Compound, Space group, Method, Hole effective mass (harmonic mean over directions) [m0]
ordered GaP₀.₈As₀.₂, "R3m, rhombohedral", PBE, 0.178